With r2SCAN+rVV10, we obtain for monoclinic P21/c HfO2 doped with 6.25% Si on the cation sites (in-plane cell vectors of the polar phase's (001) plane scaled by -3% biaxial strain, own orientation of lowest energy, one special quasi-random Hf30Si2O64 cell) an effective coordination number of Si of 5.5, a mean bond length of Si of 1.813 Å, an effective coordination number of Hf of 6.4, a mean bond length of Hf of 2.097 Å, an effective coordination number of O of 3.2 and a mean bond length of O of 2.067 Å. Calculations on antipolar orthorhombic (Pbca) Hf0.5Zr0.5O2 with Si on 6.25% of the cation sites (clamped to the polar phase's (111) plane at -1% biaxial strain, in its own lowest orientation, one quasi-random Hf15Zr15Si2O64 cell) with r2SCAN+rVV10 yield an effective coordination number of Si of 4.7, a mean bond length of Si of 1.762 Å, an effective coordination number of Hf of 6.8, a mean bond length of Hf of 2.129 Å, an effective coordination number of Zr of 6.7 and a mean bond length of Zr of 2.140 Å. With r2SCAN+rVV10, we obtain for monoclinic P21/c ZrO2 doped with 6.25% Si on the cation sites (in-plane cell vectors of the polar phase's (001) plane scaled by -2% biaxial strain, own orientation of lowest energy, one special quasi-random Zr30Si2O64 cell) (remark: the monoclinic phase is strongly distorted) an effective coordination number of Si of 4.0, a mean bond length of Si of 1.661 Å, an effective coordination number of Zr of 6.4, a mean bond length of Zr of 2.121 Å, an effective coordination number of O of 3.0 and a mean bond length of O of 2.067 Å. Calculations on t-phase (P42/nmc) HfO2 with Si dopants on 12.5% of cation sites filling adjacent cation planes in turn, planes normal to c in the polar phase (unstrained Hf28Si4O64 supercell) with r2SCAN+rVV10 (remark: the tetragonal cell is distorted, and is tetragonal only on average) yield an effective coordination number of Si of 4.0, a mean bond length of Si of 1.663 Å, an effective coordination number of Hf of 6.5, a mean bond length of Hf of 2.125 Å, an effective coordination number of O of 2.7 and a mean bond length of O of 2.004 Å.